{"compound": "hydroxylated (0001) surface of wurtzite ZnO with 5.6 bridging OH groups per nm²", "system": "surface Zn atom (bonded to 3 O, and to N of the adsorbate; 1.0 Å below the adsorbate-free surface's top heavy atom) beside intact adsorbed HfCp(NMe2)3, coverage 0.92 × 10¹⁴ cm⁻²", "method": "PBEsol ΔSCF on r2SCAN+rVV10 geometries", "remark": "its lab check passed, but had no case like this; the slab has an unscreened polarization field; partly dissociated, with a bond stretched by over 18%; the slab's own field lowers the top's lines by roughly 0.2 eV against the substrate's; its calibration, in a metal, may not carry over; a bond of the surface opens; less sure, as electrons probably drifted into a level that the hole pulls down", "core-level Zn 2p3/2 binding energy (from the vacuum level of the adsorbate-free surface, calibrated to one measured line) [eV]": 1024.11}